{"compound": "1L-MgPSe3/1L-ZrSeS", "method": "r2SCAN+rVV10 with HSE06 band edges", "conduction band offset Ec(MgPSe3) − Ec(ZrSeS) [eV]": 1.29}
{"compound": "Pnma SnSe(100) on F-43m GaAs(110), fit 3", "method": "r2SCAN+rVV10", "ideal work of separation (W_sep) [J/m2]": 0.325, "shortest interatomic distance across the interface [Å]": 3.11, "interface dipole potential step ΔV [eV]": -0.111}
{"compound": "P63/mmc BN(0001) deposited on F-43m InSb(111)A, fit 2", "method": "r2SCAN+rVV10 with HSE06 band edges", "valence band offset Ev(BN) − Ev(InSb) [eV]": -3.01, "conduction band offset Ec(BN) − Ec(InSb) [eV]": 2.29}
{"compound": "F-43m HoAuSn(110) deposited on I-42d CuInS2(110)", "method": "r2SCAN+rVV10 with HSE06 band edges", "remark": "4f levels left out", "valence band offset Ev(HoAuSn) − Ev(CuInS2) [eV]": 1.14, "conduction band offset Ec(HoAuSn) − Ec(CuInS2) [eV]": -0.0127}
{"compound": "Im-3m Nb(100) on P43212 ZnP2(001)", "method": "r2SCAN+rVV10", "shortest interatomic distance across the interface [Å]": 2.45, "interface dipole potential step ΔV [eV]": -0.224}
{"compound": "Cu2Al3", "space_group": "No. 164", "system": "(10-10) slab", "method": "DFT-r2SCAN", "specific surface energy [J/m2]": 1.20}
{"compound": "Zr3Si in contact with amorphous HfO2", "method": "DFT-r2SCAN", "remark": "a learned potential made the glass; this method failed a lab check: effective work function on HfO₂", "effective work function [eV]": 3.58}
{"compound": "Pm-3m FeNi3(110)/F-43m AlAs(110) stack", "method": "r2SCAN+rVV10", "remark": "this method failed a lab check: work of separation", "ideal work of separation (W_sep) [J/m2]": 2.55}
{"compound": "P6/mmm ThIr5(10-10)/P-1 HfZrO4(101) [baddeleyite (-101)] stack", "method": "r2SCAN+rVV10", "shortest interatomic distance across the interface [Å]": 2.17, "interface dipole potential step ΔV [eV]": -0.159}
{"compound": "F-43m ScNiSb(110) on C2/c SrSiO3(11-1)", "method": "r2SCAN+rVV10", "ideal work of separation (W_sep) [J/m2]": 0.865, "shortest interatomic distance across the interface [Å]": 2.10, "interface dipole potential step ΔV [eV]": 0.786}
{"compound": "Im-3m Li(110)/Im-3m Cr(110) stack", "method": "r2SCAN+rVV10", "ideal work of separation (W_sep) [J/m2]": 2.37, "shortest interatomic distance across the interface [Å]": 2.78, "work function of Li minus that of Cr [eV]": -1.43}
{"compound": "Pt3Ga on amorphous SiO2", "method": "r2SCAN with HSE06 band edges", "remark": "a learned potential made the glass; doubtful", "EF − Ev at the interface [eV]": 4.37}
{"compound": "bilayer Ti2PSe2", "method": "r2SCAN+rVV10", "remark": "this method failed a lab check: work of separation", "work of adhesion (Wad) [J/m2]": 0.383}
{"compound": "I41/amd Mo2N(001) on P63mc CdS(10-10)", "method": "r2SCAN+rVV10", "shortest interatomic distance across the interface [Å]": 2.57, "interface dipole potential step ΔV [eV]": -0.697}
{"compound": "BeSiSb2", "space_group": "No. 122", "method": "r2SCAN+rVV10", "work of adhesion to the MgO(001) surface from r2SCAN with the rVV10 van der Waals correction [J/m2]": 0.72, "γ_int with MgO(001) (r2SCAN+rVV10) [J/m2]": 1.49, "wetting ratio with the (001) surface of MgO calculated using r2SCAN with rVV10 nonlocal correlation": 0.38}
{"compound": "Pca21 ZrO2(100) on Pbca HfO2(010), fit 2", "method": "r2SCAN+rVV10", "ideal work of separation (W_sep) [J/m2]": 3.72, "shortest interatomic distance across the interface [Å]": 2.01, "interface dipole potential step ΔV [eV]": -0.0165}
{"compound": "In0.625Al0.375As0.9375P0.0625–GaAs0.0625P0.125Sb0.8125 heterointerface, pseudomorphic on GaSb(001)", "method": "HSE06+SOC", "conduction band offset Ec(GaAs0.0625P0.125Sb0.8125) − Ec(In0.625Al0.375As0.9375P0.0625) [eV]": 0.222, "valence band offset Ev(In0.625Al0.375As0.9375P0.0625) − Ev(GaAs0.0625P0.125Sb0.8125) [eV]": -0.621, "calculated Eg(In0.625Al0.375As0.9375P0.0625) [eV]": 0.829, "calculated Eg(GaAs0.0625P0.125Sb0.8125) [eV]": 0.430}
{"compound": "Fm-3m ScSe(100)/Pnma NaMgF3(010) stack", "method": "r2SCAN+rVV10", "remark": "this method failed a lab check: work of separation", "ideal work of separation (W_sep) [J/m2]": 0.666}
{"compound": "P42/mnm SnO2(110) deposited on I-42d AgInSe2(101)", "method": "r2SCAN+rVV10 with HSE06 band edges", "valence band offset Ev(SnO2) − Ev(AgInSe2) [eV]": -3.14, "conduction band offset Ec(SnO2) − Ec(AgInSe2) [eV]": -1.17}
{"compound": "Pnma Ca2SiO4(010) deposited on Pbcn CaNb2O6(100)", "method": "r2SCAN+rVV10 with HSE06 band edges", "valence band offset Ev(Ca2SiO4) − Ev(CaNb2O6) [eV]": -0.459, "conduction band offset Ec(Ca2SiO4) − Ec(CaNb2O6) [eV]": 0.186}
{"compound": "amorphous Hf0.9Al0.1O1.95 deposited on 4H-SiC", "method": "dielectric-dependent PBE0", "remark": "a learned potential made the glass", "calculated insulator bandgap Eg [eV]": 6.07}
{"compound": "Immm Na2PtO2(001) deposited on Cmc21 Cs2Se3(010), fit 3", "method": "r2SCAN+rVV10 with HSE06 band edges", "valence band offset Ev(Na2PtO2) − Ev(Cs2Se3) [eV]": 0.351, "conduction band offset Ec(Na2PtO2) − Ec(Cs2Se3) [eV]": 1.90}
{"compound": "P-3m1 Ta2C(01-11)/P-3m1 Ba5Nb4O15(0001) stack", "method": "r2SCAN+rVV10", "remark": "this method failed a lab check: work of separation", "ideal work of separation (W_sep) [J/m2]": 0.758}
{"compound": "P3m1 CuScS2(11-20) on P4/nmm Bi2OS2(001)", "method": "r2SCAN+rVV10", "ideal work of separation (W_sep) [J/m2]": 0.562, "shortest interatomic distance across the interface [Å]": 2.69, "interface dipole potential step ΔV [eV]": 0.105}
{"compound": "Fm-3m TiN(100)/Fm-3m MgO(100)", "method": "r2SCAN+rVV10 with HSE06 band edges", "remark": "this method failed a lab check: a barrier's change between two metals on one substrate", "Ec − EF at the interface [eV]": 1.95, "EF − Ev at the interface [eV]": 4.74}
{"compound": "1L-GaTe/1L-phosphorene", "method": "r2SCAN+rVV10 with HSE06 band edges", "remark": "this method failed a lab check: barrier for holes", "valence band offset Ev(phosphorene) − Ev(GaTe) [eV]": 0.315}
{"compound": "Co3Nb in contact with amorphous ZrO2", "method": "DFT-r2SCAN", "remark": "a learned potential made the glass", "work function of the separated electrode [eV]": 4.13, "W_sep (unrelaxed) [J/m2]": 2.74}
{"compound": "R-3m GeSb2Te4(0001)/R-3m RbSmS2(10-11) stack, fit 2", "method": "r2SCAN+rVV10", "ideal work of separation (W_sep) [J/m2]": 0.212, "shortest interatomic distance across the interface [Å]": 3.41, "interface dipole potential step ΔV [eV]": 0.971}
{"compound": "P42/mnm SnO2(100) on Pnma Ca3SiO(100), fit 4", "method": "r2SCAN+rVV10 with HSE06 band edges", "valence band offset Ev(SnO2) − Ev(Ca3SiO) [eV]": -3.15, "conduction band offset Ec(SnO2) − Ec(Ca3SiO) [eV]": -0.855}
{"compound": "P21/m V2O5(001)/P42/nmc ZrO2(101) stack", "method": "r2SCAN+rVV10", "ideal work of separation (W_sep) [J/m2]": 0.526, "shortest interatomic distance across the interface [Å]": 2.30, "interface dipole potential step ΔV [eV]": 0.0956}
{"compound": "1L-HgI2/1L-antimonene", "method": "r2SCAN+rVV10", "binding energy between the layers [meV/Å^2]": 9.56, "interlayer distance d [Å]": 3.72, "potential step due to the interface dipole [eV]": 0.0987}
{"compound": "Pmc21 AlInN2(100) [wurtzite (11-20)] deposited on P63mc ZnO(11-20), fit 2", "method": "r2SCAN+rVV10 with HSE06 band edges", "valence band offset Ev(AlInN2) − Ev(ZnO) [eV]": 0.862, "conduction band offset Ec(AlInN2) − Ec(ZnO) [eV]": 0.855}